First-principles data

1. Al3Cu4 [R3]: SOGGA average DOS within approximately ±0.4 eV of the Fermi level 0.282 states/eV per atom
2. Al6Ga3Zn2 [R-3m], neutral Al vacancy (next to 9 Al and 3 Zn), supercell of 44 atoms: r²SCAN+SOC average DOS within approximately ±0.4 eV of the Fermi level 0.354 states/eV per atom